DFT results

[PBE+D3(BJ)] SnMgO2 [#8]: ⟨d⟩ from the Mg site to its 4 NNs = 2.027 Å
[r²SCAN] HgMg5Te6 [#8]: ⟨d⟩ from the Mg site to its 4 NNs = 2.796 Å
[PBEsol] HgMg3S3Te [#8]: ⟨d⟩ from the Mg site to its 4 NNs = 2.528 Å
[PBEsol] Mg2Zn2Se3Te [#6]: ⟨d⟩ from the Mg site to its 4 NNs = 2.588 Å
[PBE] Mg2Zn2S3Se [#6]: ⟨d⟩ from the Mg site to its 4 NNs = 2.475 Å
[PBEsol] Mg4S3Te [Cm]: ⟨d⟩ from the Mg site to its 4 NNs = 2.535 Å
[PBEsol] Mg6S3Se2Te [#8]: ⟨d⟩ from the Mg site to its 4 NNs = 2.546 Å
[LDA] Mg6S2SeTe3 [#8]: ⟨d⟩ from the Mg site to its 4 NNs = 2.618 Å